First-principles data

| Formula | Symmetry | Case | Theory | Remark | Result |
|---|---|---|---|---|---|
| Sc2PAs | R-3m | - | r²SCAN | - | density of states within about 0.2 eV of the Fermi energy 0.110 states/eV per atom; G_VRH 64.79 GPa; Hill-averaged Young's modulus 158.9 GPa; stiffness matrix element C11 178.2 GPa; stiffness matrix element C12 49.92 GPa; stiffness matrix element C13 61.76 GPa |
| Ag2SnSbSe4 | P2/m | -3.6% biaxial strain in the (001) plane | v2-sregTM | - | density of states within about 0.2 eV of the Fermi energy 0.198 states/eV per atom |
| 1T-NbSe2 | - | - | optB88-vdW | - | density of states within about 0.2 eV of the Fermi energy 0.624 states/eV per atom; avg. Fermi velocity v_F 4.405 10⁵ m/s |
| Zr6RuIn2 | P-62m | - | HSE06 | - | density of states within about 0.2 eV of the Fermi energy 0.911 states/eV per atom; G_VRH 41.37 GPa; Hill-averaged Young's modulus 109.6 GPa; stiffness matrix element C11 153.7 GPa; stiffness matrix element C12 94.56 GPa; stiffness matrix element C13 69.72 GPa |
| Hf2Ni4ZnGa | P-3m1 | -0.8% [1-100] uniaxial strain | r²SCAN | - | density of states within about 0.2 eV of the Fermi energy 0.608 states/eV per atom; energy relative to the unstrained structure 0.476 meV atom⁻¹; stress along the uniaxial loading direction (positive for tension) -1.365 GPa |
| VHf2SeS5 | Cm | under an applied pressure of 3 GPa | PBEsol | - | density of states within about 0.2 eV of the Fermi energy 0.467 states/eV per atom; spin polarization near the Fermi level 91.49 %; maximum local spin moment 1.399 μB |
| HgSnS | Cmcm | under an applied pressure of 1 GPa | HSE06 | - | density of states within about 0.2 eV of the Fermi energy 0.077 states/eV per atom |
| GdPdAl | P-62m | - | MVS | - | density of states within about 0.2 eV of the Fermi energy 0.648 states/eV per atom; spin polarization near the Fermi level 5.41 %; maximum local spin moment 6.871 μB |
| anti-ThCr2Si2-type Gd2BiO2 | - | strained +4.5% in shear between [100] and [001] | HSE06 | - | density of states within about 0.2 eV of the Fermi energy 0.105 states/eV per atom; spin polarization near the Fermi level -1.58 %; maximum local spin moment 6.924 μB |
| ZrPd5Ga | P4/mmm | +2% [001] uniaxial strain | r2SCAN+SOC | - | density of states within about 0.2 eV of the Fermi energy 0.164 states/eV per atom; energy relative to the unstrained structure 2.211 meV atom⁻¹; stress along the uniaxial loading direction (positive for tension) 2.281 GPa |
| Mg4Mo2N | I4/mmm | - | r²SCAN | - | density of states within about 0.2 eV of the Fermi energy 0.489 states/eV per atom |
| ordered LuTe0.5S0.5 | P63/mmc | - | r²SCAN | - | density of states within about 0.2 eV of the Fermi energy 0.232 states/eV per atom; G_VRH 48.32 GPa; Hill-averaged Young's modulus 122.4 GPa; total energy with respect to the R-3m structure -46.08 meV atom⁻¹; polycrystalline Poisson's ratio ν (Hill average) 0.266; longitudinal sound velocity v_l (polycrystalline) 4.049 km/s |
| Mn2Co5Pt | P4mm | +1% biaxial strain in the (110) plane | r²SCAN | - | density of states within about 0.2 eV of the Fermi energy 0.653 states/eV per atom; spin polarization near the Fermi level -55.86 %; maximum local spin moment 3.670 μB |
| Ca3Cd2AsP3 | Cm | - | BEEF-vdW | - | density of states within about 0.2 eV of the Fermi energy 0.076 states/eV per atom |
| SnGe2STe2 | P-3m1 | under an applied pressure of 3 GPa | r²SCAN | - | density of states within about 0.2 eV of the Fermi energy 0.049 states/eV per atom |
| Al5N3As2 | R3m | - | PBEsol | doubtful: this method may have relaxed the cell to another structure than the given one | density of states within about 0.2 eV of the Fermi energy 0.294 states/eV per atom |